Relaxed structures from a DFT study of P on C's site at the C core of the Lomer edge dislocation in SiC (F-43m)

They can include metastable forms and reference structures, such as a clean host or a free molecule. Learned potentials proposed many of the starting structures, and made any amorphous part.

The defect in the dipole's cell (C279PSi280, charge -1), relaxed in r2SCAN:
560
Lattice="15.3561 -15.482 -1.5404 15.3562 15.482 1.5401 0 0 12.3218" pbc="T T T"
Si 15.325 -13.818 0.002
C 13.923 -12.652 0.001
C 16.973 -12.724 0.002
Si 15.755 -9.394 0.001
Si 18.833 -9.443 0.002
Si 12.746 -9.312 0.001
Si 9.73 -9.202 0.002
C 20.434 -8.356 0.001
C 14.282 -8.262 0.001
C 17.317 -8.305 0.001
C 8.186 -8.196 0
C 11.272 -8.207 0
Si 6.648 -5.16 0
Si 9.727 -5.159 0
Si 12.739 -5.069 0
Si 15.737 -4.987 0.001
Si 18.823 -4.953 0.001
Si 21.963 -4.893 0.001
Si 25.123 -4.899 0
C 8.188 -4.178 0
C 5.178 -4.059 0.001
C 11.198 -4.059 0
C 14.167 -3.906 0
C 17.218 -3.86 0.001
C 20.34 -3.794 0.001
C 26.758 -3.809 0
C 23.546 -3.702 0
Si 7.039 -1.039 0
Si 9.338 -1.038 0
Si 4.181 -0.676 0.001
Si 12.197 -0.676 0
Si 1.136 -0.585 0.001
Si 15.238 -0.584 0
Si 25.734 -0.589 0
Si 18.313 -0.522 0
Si 28.767 -0.529 0
Si 21.422 -0.391 0
C 15.07 -14.904 1.542
Si 14.084 -11.561 1.544
Si 17.13 -11.63 1.542
C 18.762 -10.562 1.542
C 15.67 -10.488 1.542
C 12.692 -10.361 1.548
Si 8.186 -7.18 1.54
Si 11.276 -7.182 1.541
Si 14.293 -7.191 1.541
Si 17.33 -7.19 1.542
Si 20.437 -7.203 1.541
Si 23.543 -7.21 1.541
C 6.639 -6.176 1.54
C 9.735 -6.176 1.54
C 12.78 -6.117 1.54
C 15.792 -6.081 1.541
C 18.87 -6.077 1.542
C 21.989 -6.041 1.541
Si 8.188 -3.173 1.54
Si 5.251 -3.015 1.541
Si 11.127 -3.014 1.54
Si 14.043 -2.819 1.541
Si 17.094 -2.757 1.543
Si 20.245 -2.67 1.544
Si 23.54 -2.553 1.542
C 6.772 -2.049 1.541
C 9.604 -2.049 1.54
C 3.931 -1.758 1.541
C 12.447 -1.759 1.54
C 15.466 -1.67 1.54
C 18.556 -1.612 1.541
C 28.537 -1.618 1.543
C 21.761 -1.474 1.538
Si 6.24 1.436 1.541
Si 10.14 1.435 1.54
Si 3.054 1.599 1.542
Si 13.321 1.599 1.54
Si 16.402 1.665 1.541
Si 19.41 1.763 1.544
Si 27.665 1.758 1.55
C 8.185 2.407 1.54
C 4.782 2.654 1.542
C 11.592 2.655 1.539
C 14.756 2.759 1.539
C 17.801 2.835 1.54
C 20.677 3.061 1.55
Si 6.623 5.942 1.541
Si 9.751 5.94 1.54
Si 12.898 6.035 1.539
Si 15.976 6.083 1.54
Si 18.984 6.164 1.541
Si 21.996 6.278 1.541
C 8.187 7.106 1.54
C 11.297 7.125 1.54
C 14.415 7.175 1.54
C 17.449 7.218 1.54
C 20.456 7.275 1.54
Si 18.994 10.411 1.54
Si 12.916 10.515 1.54
Si 15.999 10.489 1.54
C 14.519 11.618 1.54
C 17.567 11.576 1.54
Si 26.863 -2.713 1.563
C 25.355 -1.539 1.575
Si 22.219 2.11 1.578
C 26.421 3.077 1.561
C 23.526 3.339 1.555
Si 24.868 2.183 1.723
Si 15.32 -13.818 3.082
C 16.971 -12.724 3.082
C 13.92 -12.65 3.082
Si 15.755 -9.393 3.082
Si 18.833 -9.443 3.082
Si 12.748 -9.307 3.086
Si 9.73 -9.197 3.085
C 20.434 -8.356 3.082
C 14.284 -8.258 3.083
C 17.318 -8.304 3.082
C 8.185 -8.192 3.082
C 11.274 -8.203 3.082
Si 6.648 -5.159 3.08
Si 9.728 -5.159 3.08
Si 12.74 -5.068 3.081
Si 15.738 -4.987 3.082
Si 18.824 -4.952 3.082
Si 21.965 -4.892 3.082
Si 25.119 -4.899 3.083
C 8.188 -4.177 3.081
C 5.177 -4.059 3.081
C 11.198 -4.059 3.08
C 14.168 -3.906 3.081
C 17.219 -3.861 3.082
C 20.341 -3.794 3.082
C 26.76 -3.817 3.095
C 23.544 -3.701 3.082
Si 7.039 -1.039 3.081
Si 9.339 -1.038 3.081
Si 4.179 -0.676 3.082
Si 12.201 -0.676 3.08
Si 1.128 -0.584 3.082
Si 15.252 -0.584 3.081
Si 18.352 -0.52 3.081
Si 28.74 -0.522 3.083
Si 21.542 -0.373 3.084
Si 25.555 -0.379 3.091
C 5.898 0.376 3.082
C 10.479 0.376 3.08
C 2.8 0.516 3.082
C 13.577 0.516 3.079
C 16.663 0.578 3.08
C 19.757 0.678 3.079
C 27.333 0.675 3.083
C 22.724 1.07 3.087
C 24.365 1.061 3.133
Si 8.187 3.578 3.081
Si 4.911 3.762 3.082
Si 11.465 3.761 3.079
Si 14.601 3.85 3.08
Si 17.645 3.918 3.082
Si 20.591 4.109 3.09
Si 26.5 4.127 3.103
Si 23.531 4.312 3.1
C 6.596 4.781 3.081
C 9.776 4.779 3.08
C 12.967 4.92 3.079
C 16.06 4.994 3.08
C 19.042 5.114 3.084
C 22 5.28 3.087
C 25.075 5.274 3.085
Si 11.295 8.273 3.081
Si 14.405 8.284 3.081
Si 17.44 8.286 3.081
Si 20.454 8.298 3.081
C 9.743 9.438 3.081
C 12.866 9.398 3.082
C 15.942 9.398 3.081
C 18.951 9.365 3.081
Si 14.645 12.717 3.083
Si 17.693 12.661 3.081
C 16.27 13.812 3.081
C 15.069 -14.904 4.622
Si 14.081 -11.561 4.622
Si 17.129 -11.63 4.622
C 18.762 -10.562 4.622
C 15.668 -10.488 4.622
C 12.683 -10.369 4.621
Si 8.186 -7.177 4.621
Si 11.276 -7.179 4.621
Si 14.296 -7.188 4.622
Si 17.331 -7.19 4.622
Si 20.437 -7.203 4.622
Si 23.543 -7.21 4.622
C 6.638 -6.174 4.621
C 9.735 -6.174 4.621
C 12.781 -6.115 4.621
C 15.793 -6.079 4.622
C 18.87 -6.076 4.622
C 21.989 -6.041 4.622
Si 8.189 -3.173 4.621
Si 5.25 -3.015 4.621
Si 11.128 -3.014 4.621
Si 14.046 -2.818 4.621
Si 17.099 -2.755 4.622
Si 20.255 -2.666 4.622
Si 26.837 -2.676 4.624
Si 23.54 -2.539 4.621
C 6.772 -2.049 4.621
C 9.605 -2.05 4.621
C 3.929 -1.758 4.622
C 12.449 -1.759 4.62
C 15.47 -1.67 4.621
C 18.566 -1.612 4.621
C 28.528 -1.614 4.622
C 21.777 -1.482 4.621
C 25.32 -1.487 4.622
Si 6.239 1.436 4.622
Si 10.143 1.434 4.62
Si 3.052 1.599 4.622
Si 13.326 1.598 4.62
Si 16.412 1.663 4.621
Si 19.429 1.76 4.622
Si 27.657 1.762 4.625
Si 22.248 2.088 4.628
C 8.185 2.407 4.621
C 4.781 2.654 4.622
C 11.595 2.654 4.619
C 14.761 2.758 4.619
C 17.812 2.831 4.62
C 20.697 3.051 4.623
C 26.389 3.051 4.625
C 23.542 3.326 4.626
Si 6.624 5.942 4.622
Si 9.751 5.939 4.621
Si 12.898 6.035 4.62
Si 15.977 6.083 4.621
Si 18.984 6.166 4.623
Si 21.993 6.286 4.626
C 8.187 7.106 4.621
C 11.297 7.124 4.621
C 14.415 7.174 4.621
C 17.449 7.22 4.622
C 20.453 7.28 4.623
Si 18.994 10.412 4.621
Si 12.916 10.513 4.627
Si 15.998 10.489 4.621
C 14.517 11.618 4.623
C 17.566 11.576 4.621
Si 24.833 2.089 4.654
Si 15.32 -13.818 6.161
C 16.971 -12.724 6.162
C 13.92 -12.65 6.162
Si 15.755 -9.394 6.162
Si 18.833 -9.443 6.162
Si 12.748 -9.307 6.157
Si 9.73 -9.197 6.158
C 20.434 -8.356 6.162
C 14.284 -8.259 6.16
C 17.318 -8.305 6.162
C 8.185 -8.192 6.161
C 11.274 -8.203 6.161
Si 6.648 -5.159 6.162
Si 9.728 -5.158 6.162
Si 12.74 -5.068 6.162
Si 15.739 -4.986 6.162
Si 18.826 -4.951 6.162
Si 21.966 -4.889 6.162
Si 25.118 -4.892 6.161
C 8.187 -4.177 6.162
C 5.177 -4.058 6.162
C 11.199 -4.058 6.161
C 14.169 -3.905 6.162
C 17.221 -3.859 6.162
C 20.343 -3.793 6.162
C 26.749 -3.799 6.161
C 23.544 -3.697 6.161
Si 7.039 -1.039 6.161
Si 9.339 -1.038 6.161
Si 4.179 -0.676 6.162
Si 12.203 -0.676 6.161
Si 1.126 -0.584 6.162
Si 15.254 -0.583 6.161
Si 18.356 -0.52 6.161
Si 28.735 -0.52 6.161
Si 21.547 -0.374 6.162
Si 25.54 -0.377 6.161
C 5.897 0.376 6.162
C 10.48 0.376 6.16
C 2.799 0.515 6.162
C 13.579 0.515 6.16
C 16.666 0.577 6.16
C 19.76 0.676 6.16
C 27.331 0.676 6.162
C 22.723 1.066 6.162
C 24.363 1.061 6.161
Si 8.187 3.577 6.161
Si 4.911 3.761 6.162
Si 11.466 3.761 6.16
Si 14.604 3.849 6.16
Si 17.65 3.916 6.16
Si 20.601 4.103 6.161
Si 26.485 4.109 6.161
Si 23.539 4.299 6.162
C 6.596 4.78 6.162
C 9.776 4.779 6.16
C 12.969 4.919 6.159
C 16.064 4.992 6.16
C 19.048 5.11 6.161
C 22.008 5.275 6.162
C 25.075 5.274 6.161
Si 11.294 8.273 6.162
Si 14.404 8.283 6.162
Si 17.438 8.287 6.161
Si 20.452 8.302 6.162
C 9.742 9.438 6.162
C 12.866 9.396 6.164
C 15.94 9.399 6.162
C 18.949 9.367 6.162
Si 14.636 12.721 6.161
Si 17.69 12.661 6.162
C 16.266 13.812 6.162
C 15.07 -14.904 7.702
Si 14.084 -11.561 7.7
Si 17.13 -11.63 7.702
C 18.762 -10.562 7.703
C 15.669 -10.488 7.703
C 12.692 -10.361 7.695
Si 8.186 -7.18 7.702
Si 11.276 -7.182 7.702
Si 14.293 -7.191 7.702
Si 17.33 -7.19 7.702
Si 20.437 -7.203 7.702
Si 23.542 -7.21 7.701
C 6.639 -6.176 7.702
C 9.735 -6.176 7.702
C 12.78 -6.117 7.702
C 15.792 -6.081 7.702
C 18.87 -6.077 7.702
C 21.988 -6.041 7.701
Si 8.189 -3.173 7.702
Si 5.25 -3.015 7.702
Si 11.128 -3.014 7.702
Si 14.045 -2.818 7.702
Si 17.099 -2.755 7.702
Si 20.254 -2.666 7.702
Si 26.836 -2.676 7.697
Si 23.54 -2.539 7.702
C 6.772 -2.049 7.702
C 9.604 -2.049 7.701
C 3.929 -1.758 7.702
C 12.449 -1.759 7.701
C 15.47 -1.67 7.701
C 18.566 -1.612 7.702
C 28.528 -1.614 7.701
C 21.776 -1.482 7.702
C 25.32 -1.487 7.7
Si 6.239 1.436 7.702
Si 10.143 1.434 7.701
Si 3.052 1.599 7.702
Si 13.326 1.598 7.7
Si 16.412 1.663 7.701
Si 19.429 1.76 7.7
Si 27.657 1.761 7.698
Si 22.248 2.088 7.695
Si 24.833 2.089 7.668
C 8.185 2.407 7.701
C 4.781 2.654 7.703
C 11.595 2.654 7.7
C 14.761 2.758 7.7
C 17.812 2.831 7.7
C 20.697 3.051 7.7
C 26.389 3.051 7.697
C 23.542 3.325 7.697
Si 6.623 5.942 7.702
Si 9.75 5.939 7.701
Si 12.898 6.034 7.7
Si 15.977 6.082 7.7
Si 18.984 6.166 7.699
Si 21.993 6.286 7.697
C 8.187 7.105 7.701
C 11.297 7.123 7.7
C 14.416 7.172 7.7
C 17.449 7.219 7.7
C 20.453 7.28 7.7
Si 18.993 10.412 7.702
Si 12.909 10.522 7.701
Si 15.996 10.491 7.701
C 14.514 11.62 7.701
C 17.564 11.577 7.702
Si 15.325 -13.818 9.241
C 13.923 -12.652 9.243
C 16.973 -12.724 9.243
Si 15.754 -9.394 9.243
Si 18.833 -9.443 9.243
Si 12.746 -9.312 9.241
Si 9.73 -9.202 9.24
C 20.434 -8.356 9.242
C 14.282 -8.262 9.242
C 17.317 -8.305 9.243
C 8.186 -8.196 9.242
C 11.272 -8.207 9.242
Si 6.648 -5.16 9.242
Si 9.728 -5.159 9.242
Si 12.739 -5.068 9.242
Si 15.737 -4.987 9.242
Si 18.824 -4.953 9.242
Si 21.965 -4.892 9.241
Si 25.119 -4.899 9.239
C 8.188 -4.178 9.242
C 5.177 -4.059 9.242
C 11.198 -4.059 9.242
C 14.167 -3.906 9.242
C 17.218 -3.861 9.241
C 20.341 -3.794 9.241
C 26.76 -3.817 9.226
C 23.543 -3.701 9.24
Si 7.039 -1.038 9.242
Si 9.339 -1.038 9.241
Si 4.179 -0.676 9.242
Si 12.201 -0.676 9.241
Si 1.128 -0.584 9.242
Si 15.251 -0.584 9.241
Si 18.351 -0.52 9.241
Si 28.74 -0.522 9.239
Si 21.542 -0.373 9.239
Si 25.554 -0.379 9.231
C 5.898 0.376 9.242
C 10.479 0.376 9.241
C 2.8 0.516 9.243
C 13.577 0.516 9.24
C 16.663 0.578 9.241
C 19.756 0.677 9.242
C 27.333 0.674 9.241
C 22.724 1.07 9.236
C 24.365 1.06 9.189
Si 8.187 3.578 9.241
Si 4.911 3.762 9.243
Si 11.465 3.761 9.24
Si 14.601 3.85 9.24
Si 17.645 3.918 9.239
Si 20.591 4.109 9.233
Si 26.5 4.127 9.22
Si 23.531 4.312 9.223
C 6.595 4.78 9.242
C 9.775 4.779 9.241
C 12.967 4.919 9.24
C 16.061 4.993 9.24
C 19.042 5.113 9.238
C 22 5.28 9.236
C 25.075 5.274 9.238
Si 11.294 8.273 9.239
Si 14.405 8.283 9.239
Si 17.439 8.286 9.241
Si 20.454 8.298 9.242
C 9.742 9.438 9.239
C 12.866 9.396 9.237
C 15.941 9.398 9.241
C 18.95 9.365 9.242
Si 14.636 12.721 9.241
Si 17.69 12.661 9.242
C 16.266 13.812 9.242
Si 24.868 2.183 10.598
C 25.355 -1.54 10.747
Si 22.219 2.11 10.745
C 15.079 -14.905 10.783
Si 14.082 -11.563 10.783
Si 17.13 -11.63 10.783
C 18.762 -10.562 10.783
C 15.668 -10.489 10.783
C 12.684 -10.371 10.782
Si 8.186 -7.181 10.782
Si 11.275 -7.183 10.782
Si 14.293 -7.191 10.782
Si 17.33 -7.19 10.783
Si 20.437 -7.203 10.783
Si 23.543 -7.21 10.781
C 6.639 -6.177 10.782
C 9.734 -6.177 10.782
C 12.78 -6.118 10.782
C 15.791 -6.081 10.782
C 18.869 -6.077 10.783
C 21.989 -6.041 10.782
Si 8.188 -3.173 10.782
Si 5.251 -3.015 10.782
Si 11.127 -3.014 10.782
Si 14.043 -2.819 10.782
Si 17.093 -2.757 10.781
Si 20.245 -2.67 10.781
Si 26.863 -2.713 10.758
Si 23.539 -2.554 10.781
C 6.772 -2.049 10.782
C 9.604 -2.049 10.782
C 3.931 -1.758 10.782
C 12.447 -1.759 10.781
C 15.465 -1.671 10.782
C 18.556 -1.613 10.782
C 28.537 -1.618 10.779
C 21.761 -1.475 10.784
Si 6.239 1.436 10.782
Si 10.14 1.435 10.781
Si 3.054 1.599 10.783
Si 13.322 1.599 10.78
Si 16.402 1.664 10.78
Si 19.41 1.763 10.778
Si 27.665 1.758 10.773
C 8.185 2.407 10.781
C 4.782 2.654 10.783
C 11.593 2.655 10.78
C 14.756 2.759 10.78
C 17.801 2.834 10.78
C 20.677 3.061 10.773
C 26.421 3.077 10.762
C 23.526 3.339 10.767
Si 6.623 5.942 10.782
Si 9.75 5.939 10.781
Si 12.898 6.035 10.78
Si 15.976 6.083 10.78
Si 18.984 6.164 10.781
Si 21.996 6.278 10.781
C 8.187 7.106 10.782
C 11.297 7.124 10.78
C 14.415 7.174 10.78
C 17.449 7.218 10.781
C 20.456 7.275 10.783
Si 18.994 10.411 10.782
Si 12.916 10.513 10.774
Si 15.998 10.489 10.781
C 14.517 11.617 10.78
C 17.566 11.576 10.782
C 5.899 0.376 12.323
C 10.476 0.376 12.321
C 2.803 0.516 12.324
C 13.57 0.517 12.321
C 16.643 0.579 12.321
C 19.699 0.676 12.321
C 27.354 0.667 12.323
P 24.294 0.978 12.322
C 22.499 1.1 12.323
Si 8.187 3.578 12.322
Si 4.911 3.762 12.323
Si 11.464 3.761 12.321
Si 14.6 3.85 12.321
Si 17.644 3.918 12.321
Si 20.594 4.104 12.322
Si 26.485 4.113 12.322
Si 23.542 4.297 12.322
C 6.595 4.78 12.323
C 9.775 4.779 12.321
C 12.967 4.92 12.32
C 16.06 4.994 12.321
C 19.044 5.111 12.322
C 22.008 5.267 12.322
C 25.074 5.269 12.322
Si 11.295 8.273 12.321
Si 14.405 8.284 12.32
Si 17.44 8.285 12.322
Si 20.454 8.297 12.322
C 9.743 9.438 12.321
C 12.866 9.398 12.319
C 15.942 9.398 12.321
C 18.951 9.364 12.322
Si 14.644 12.717 12.32
Si 17.693 12.66 12.322
C 16.27 13.812 12.322
